- CaAg4Sb (F-43m): r²SCAN+SOC density of states within about 0.4 eV of the Fermi energy 0.358 states/eV per atom
- Zn2Pt2La (P4/mmm, tetragonal), neutral Pt vacancy, 30-atom cell: HSE06 hybrid DFT density of states within about 0.4 eV of the Fermi energy 0.406 states/eV per atom
- Cu3NiPt2 (I41/amd, tetragonal), (001) surface plane, 11.0 Å film: HSE06 hybrid DFT (remark: doubtful: it includes the strain energy of another functional's geometry) γ_surf 1.76 J m⁻²
- NiSi (Pmmn), (100) surface, 7.4 Å film: DFT-LDA density of states within about 0.2 eV of the Fermi energy 0.484 states/eV per atom
- AlGa3NP3 (P3m1, trigonal), neutral Ga interstitial, 32-atom cell, from the pure elements: BEEF-vdW (remark: doubtful: it includes the strain energy of another functional's geometry) formation energy 2.44 eV
- Ba2NF (R-3m, rhombohedral), (10-10) surface plane, 3.4 Å film: HSE06 hybrid DFT theoretical electronic band gap 0.34 eV
- NiY2As2 (P63/mmc, hexagonal), (11-20) surface plane, 6.1 Å film: DFT (PBEsol) IP 3.88 eV
- Au2Sc3Mg (P4/mmm, tetragonal), (110) surface plane, 9.7 Å film: HISS work function Φ 3.87 eV
- Ag7Pd2Ca3 (C2/m, monoclinic), neutral Pd vacancy, 36-atom cell: BEEF-vdW density of states within about 0.4 eV of the Fermi energy 0.416 states/eV per atom
- Ga5Co2La (Immm, orthorhombic): DFT (PBEsol) θD from elastic constants 328.8 K
- Fr2Te3 (Cmc21, orthorhombic): HSE12 (remark: doubtful) hole eff. mass (directional harmonic avg.) 1.562 m0
- SnZr2Mg (I4/mmm, tetragonal), (100) surface plane, 8.6 Å film: MACE-MPA-0 (machine-learned potential) γ_surf 1.27 J m⁻²
- Ag4Au (I4/m, tetragonal): DFT (PBEsol) softest optical mode frequency at q = 0 (negative if unstable) 92.72 cm^-1
- TiNb5C6 (C2/m, monoclinic), (010) surface plane, 9.4 Å film: PET-OMat-S (machine-learned potential) γ_surf 2.92 J m⁻²
- Y2IrNi (P21/m), (010) surface, 4.1 Å film: HSE06 hybrid DFT (remark: doubtful) density of states within about 0.2 eV of the Fermi energy 0.654 states/eV per atom
- AlCr3ZnMnSe8 (R3m, rhombohedral): r2SCAN meta-GGA mean atomic volume 21.3 Å³/atom